Simulation summary

TASK predicts that ZrNb2WO4(AsO4)4 (space group P4, tetragonal) has a computed E_gap of 1.77 eV.